When the reaction SiH2I2 → SiH2I* + I* (opening one of the surface's Si-Si bonds) on H-capped silicon (100)-(2×1) surface, one H on each atom of the dimers (1.18 nm² cell) is calculated with r²SCAN+rVV10, the length of the new Si-Si bond in the product is 2.36 Å and the bond distance of the new I-Si bond in the final state is 2.48 angstrom.